Simulation summary

| formula | space group | case | method | net spin on all the H atoms [electrons] | net spin on all the Hf atoms [electrons] | net spin on all the O atoms [electrons] | net spin on all the W atoms [electrons] | net spin on all the Zr atoms [electrons] |
|---|---|---|---|---|---|---|---|---|
| ordered Hf₀.₅Zr₀.₅O₂ | No. 7 | interstitial hydrogen neighboring a tungsten-on-hafnium substitution, polar orthorhombic, layer-by-layer Hf/Zr ordering on (001), defect charge 0, total spin 1/2, defect point group ≈ C1 | DD-PBE0 on HSE06 geometries | -0.01 | 0.01 | 0.19 | 0.78 | 0.03 |